We ran rev-vdW-DF2 on neutral C in an interstitial position (C_i) in strontium gold arsenide (Sr8AuAs5) (I-4) (28-atom cell, μi = μi(pure element)) (remark: doubtful: it includes the strain energy of another functional's geometry) and found that its formation energy is 3.1 eV. When the (001) surface of ScGa2AlO6 (C2/c) (7.7 Å film) is calculated with r²SCAN+rVV10, the ionization potential is 6.7 eV. When Zn incorporated on the Al sublattice (Zn_Al) (next to 6 Al, 2 Nb, 2 Ti and 2 W) in Ti-Nb-W-Al compound TiNbWAl5 (P4/mmm) (substitution level 1/20) is calculated with HSE (remark: doubtful: it includes the strain energy of another functional's geometry), the substitution energy is 0.2 eV. When hafnium indium gallium nitride (Hf4InGaN2) (P-6m2) is calculated with PET-MAD-S 1.6 (machine-learned potential) (remark: without LO-TO splitting), the highest zone-center phonon is 526 cm-1. We ran GGA-PBEsol on Cl substituting for O in Ba2CdPoO6 (Fm-3m) (1 in 24) and found that its calculated widest gap near the Fermi level is 1.392 eV and its calculated gap between filled and empty levels is 0.000 eV. When the iridium monosilicide(100) surface (P21/c) (thickness t = 16.8 Å) is calculated with GGA-PBEsol, the surface energy is 1.9 J/m2. When the (100) facet of Ag-Zn-Ga compound Ag2Zn8Ga (C2/m) (thickness t = 13.4 Å) is calculated with r²SCAN+D3(BJ)-ATM, the work function is 4.2 eV. When the (001) surface of Pd5Se2 (C2/c) (8.2 Å film) is calculated with r²SCAN, the work function is 4.9 eV. When a (10-11) thin film of Ni-Au-In compound Ni2AuIn4 (ca. 7 Å thick, in the ordered crystal's own setting) is calculated with GGA-PBEsol, the work function is 4.1 eV. We ran r²SCAN on a neutral Ti vacancy (V_Ti) (site 2 of 2) in titanium selenide (Ti2Se3) (P21/m) (Se-rich limit, 30-atom supercell) and found that its formation energy is -1.0 eV. We ran HSE on the (100) facet of Sc-Ru-Ga compound ScRu2Ga2 (P4/mbm) (thickness t = 3.5 Å) and found that its density of states within about 0.2 eV of the Fermi level is 0.394 states/eV per atom. When a neutral Pt vacancy (V_Pt) (next to 2 Al and 10 Pt) in Pt-Al compound Pt7Al (Fm-3m) (supercell size: 32 atoms) is calculated with HSE, the density of states within about 0.4 eV of the Fermi level is 0.710 states/eV per atom.